Calculated properties

Crystal & Case & Method & Remark & Reaction energy from the separated reactants to the separated products [eV] \\
\hline
bare amorphous HfO2 & reaction [C6H5N]H* + HfCl4 → [C6H5N]HfCl3* + HCl at a full inhibitor layer of aniline (bound by aniline → C6H6N* + H*; 1.7 per nm²), less one molecule per cell,, 1.19 nm² cell & ωB97M-V//r2SCAN+rVV10 & not checked against measurements; one patch of a glass that a learned potential made; the reference layer relaxed to a lower form & -1.54 \\